formula; method; remark; result
single Mo adatom atop a coherently strained Nb monolayer on Mo(110); transition-state theory on PBEsol with r2SCAN+rVV10's prefactor; "not checked against measurements; the added element's arrangement is assumed"; "rate per path of hopping in the easiest direction (25 °C) 3.2e+06 s⁻¹; rate per path of hopping in the easiest direction (100 °C) 4.6e+07 s⁻¹; rate per path of hopping in the easiest direction (250 °C) 9.7e+08 s⁻¹; rate per path of hopping in the easiest direction (400 °C) 5.3e+09 s⁻¹"
a single Cu adatom on Ru(0001); transition-state theory on PBEsol with r2SCAN+rVV10's prefactor; the same calculation in r2SCAN+rVV10 missed its lab check on barriers; "rate per path of hopping in the easiest direction (25 °C) 1.4e+10 s⁻¹; rate per path of hopping in the easiest direction (100 °C) 3.7e+10 s⁻¹"
single Cu adatom on a pseudomorphic Co overlayer two atomic layers thick on Cu(111); transition-state theory on RPBE with PBEsol's prefactor; "not checked against measurements; the added element's arrangement is assumed; only a scale, as the barrier is under 3 kT"; "rate per path of hopping in the easiest direction (25 °C) 1e+11 s⁻¹; rate per path of hopping in the easiest direction (100 °C) 1.9e+11 s⁻¹; rate per path of hopping in the easiest direction (250 °C) 3.7e+11 s⁻¹; rate per path of hopping in the easiest direction (400 °C) 5.4e+11 s⁻¹"
a single O adatom on W(110); transition-state theory on PBEsol with r2SCAN+rVV10's prefactor; the same calculation in r2SCAN+rVV10 missed its lab check on barriers; "rate per path of hopping in the easiest direction (25 °C) 2400 s⁻¹; rate per path of hopping in the easiest direction (100 °C) 200000 s⁻¹; rate per path of hopping in the easiest direction (250 °C) 2.9e+07 s⁻¹; rate per path of hopping in the easiest direction (400 °C) 4.7e+08 s⁻¹"
single Ru adatom on the Co(0001) surface alloy with 25 at.% Au in the outermost layer; transition-state theory on RPBE; "not checked against measurements; the added element's arrangement is assumed"; "rate per path of hopping in the easiest direction (25 °C) 0.0033 s⁻¹; rate per path of hopping in the easiest direction (100 °C) 3.2 s⁻¹; rate per path of hopping in the easiest direction (250 °C) 8400 s⁻¹; rate per path of hopping in the easiest direction (400 °C) 660000 s⁻¹"
single Ru adatom on the Ta(110) surface alloy with 25 at.% Cu in the outermost layer; transition-state theory on RPBE with r2SCAN+rVV10's prefactor; "not checked against measurements; the added element's arrangement is assumed"; "rate per path of hopping in the easiest direction (25 °C) 0.00045 s⁻¹; rate per path of hopping in the easiest direction (100 °C) 0.69 s⁻¹; rate per path of hopping in the easiest direction (250 °C) 3000 s⁻¹; rate per path of hopping in the easiest direction (400 °C) 310000 s⁻¹"
a single Ru adatom on two layers of pseudomorphic Ru on Ir(111); transition-state theory on r2SCAN+rVV10; "not checked against measurements; the added element's arrangement is assumed"; "rate per path of hopping in the easiest direction (25 °C) 370 s⁻¹; rate per path of hopping in the easiest direction (100 °C) 39000 s⁻¹; rate per path of hopping in the easiest direction (250 °C) 8.1e+06 s⁻¹; rate per path of hopping in the easiest direction (400 °C) 1.6e+08 s⁻¹"
Cr monomer on bare TiN(100); transition-state theory on rev-vdW-DF2 with r2SCAN+rVV10's prefactor; "the same calculation in r2SCAN+rVV10 missed its lab check on barriers; the program warned about an electronic state"; "rate per path of hopping in the easiest direction (25 °C) 22000 s⁻¹; rate per path of hopping in the easiest direction (100 °C) 920000 s⁻¹; rate per path of hopping in the easiest direction (250 °C) 6.6e+07 s⁻¹; rate per path of hopping in the easiest direction (400 °C) 7.1e+08 s⁻¹"